- Li4Mn2Ti3V3O16 (P1, #1): r2SCAN+U largest atomic moment 4.14 μB, magnetisation 0.00 T, lead of parallel spins over the best other order -2 meV per magnetic atom
- Mg2PN3 (Cmc21): r2SCAN meta-GGA lattice thermal conductivity along a at 300 K by the Boltzmann equation in r2SCAN 22.46 W/(m K), lattice thermal conductivity along b at 300 K by the Boltzmann equation in r2SCAN 28.59 W/(m K), lattice thermal conductivity along c at 300 K by the Boltzmann equation in r2SCAN 31.35 W/(m K), free path beyond which half of the heat is carried at 300 K by the Boltzmann equation in r2SCAN 100.2 nm, mean lattice thermal conductivity with one isotope of each element at 300 K by the Boltzmann equation in r2SCAN 28.17 W/(m K), share of the heat-carrying phonons' scattering that is by four-phonon collisions at 300 K by the Boltzmann equation in r2SCAN 6.0 %
- mercury cadmium sulfide HgCd2S3 (Cmc2_1, #36), temperature: 300, bands: hse06, carriers: holes, doping: 19: AMSET without the carriers' screening of phonons (r2SCAN's bands fitted to HSE06's, with spin-orbit coupling) Seebeck coefficient with 10¹⁹ holes per cm³ at 300 K by AMSET 350 μV/K, peak power factor with holes at 300 K by AMSET 5.9 μW/(cm K²), peak power factor with holes at 300 K by AMSET along the best axis 6.4 μW/(cm K²), ratio of the best axis's peak power factor with holes at 300 K by AMSET to the worst axis's at that doping 1.1, peak figure of merit with holes at 300 K for an assumed lattice 0.13
- ZnGaAlS4 (I-4), (100) surface: r2SCAN meta-GGA surface energy 0.69 J/m2